When the (11-20) ordered Si0.5Ge0.25Sn0.25 surface in No. 156 (6.1 Å thick hydrogen-passivated film) is calculated with PBE, the E_vac − E_VBM is 5.0 eV.
When a nitrogen atom occupying a boron lattice site (N(B)) in B2CTh in No. 166 (substituted fraction x = 1/12) is calculated with r2SCAN, the a is 6.612 angstrom, the cell length c is 11.64 angstrom, the mean shortest interatomic distance from the doping site is 1.464 angstrom and the change in average atomic volume is -1.259 %.
We ran HSE06 on a sheet of Bi3Sb3Se4Te5 (remark: doubtful) and found that its electron affinity χ is 4.3 eV.
When a neutral Pt-on-Cu antisite in L11 PtCu in R-3m (32-atom cell, Pt-rich) is calculated with r2SCAN, the formation energy is 0.0 eV.